DFT results

1. Ba1 Fe2 I8 [#12]: HSE calculated smallest direct gap 2.22 eV, calculated electronic band gap E$_g$ with SOC included 2.02 eV
2. Ca1 Ni2 O4 [#15]: HSE calculated smallest direct gap 2.64 eV